Compound & Space group & Case & Method & Remark & Mean voltage with Li down to 0.05 V by the RPA [V] \\
\hline
Cu$_{4}$MnS$_{4}$ & P-43m & reaction: anode_Li & the RPA on a reaction (on r2SCAN's orbitals, with some energies from r2SCAN) & from its rivals & 1.56 \\
Ni$_{3}$FeS$_{4}$ & P-43m & - & the RPA on a reaction (on r2SCAN's orbitals, with some energies from r2SCAN) & from its rivals & 1.99 \\